| Crystal | Space group | System | Theory | Remark | Direct multiphonon capture cross-section at 300 K (electron capture at charge -3) [cm²] | Direct multiphonon capture cross-section at 150 K (electron capture at charge -3) [cm²] | Direct multiphonon capture cross-section at 450 K (electron capture at charge -3) [cm²] | Direct multiphonon capture coefficient at 300 K (electron capture at charge -3) [cm³/s] | Activation energy of the capture cross-section near 300 K (electron capture at charge -3) [eV] |
|---|---|---|---|---|---|---|---|---|---|
| polar orthorhombic hafnium dioxide | Pca2_1, no. 29 | Ta-for-Hf substitution, μ_tot(q = -3) = 0 μB, μ_tot(q = -4) = 1 μB | HSE06 + one-dimensional multiphonon theory | the repulsion is overstated; such values missed their lab check badly, and real capture can be far faster | 2.1e-20 | 2.4e-22 | 1.8e-19 | 1.8e-13 | 0.15 |